Calculated properties

Formula & Space group & Case & Functional & Result \\
\hline
alpha-Ga2O3 & R-3c & F on O's site & HSE06 & distance from the F atom to its nearest neighbour, Ga (charge +1) 2.03 Å; displacement of the F atom from the lattice site (charge +1) 0.13 Å \\
zincblende gallium antimonide & - & F_Sb center & DD-RSH-CAM & distance from the F atom to its nearest neighbour, Ga (charge 0) 1.99 Å; displacement of the F atom from the lattice site (charge 0) 1.24 Å; distance from the F atom to its nearest neighbour, Ga (charge -2) 1.90 Å; displacement of the F atom from the lattice site (charge -2) 1.24 Å \\
zincblende gallium arsenide & - & F_i center & r2SCAN & distance from the F atom to its nearest neighbour, Ga (charge +1) 1.94 Å \\
indium gallium zinc oxide & R3m & F_i center & r2SCAN & distance from the F atom to its nearest neighbour, Ga (charge 0) 1.93 Å; distance from the F atom to its nearest neighbour, Ga (charge -1) 2.00 Å \\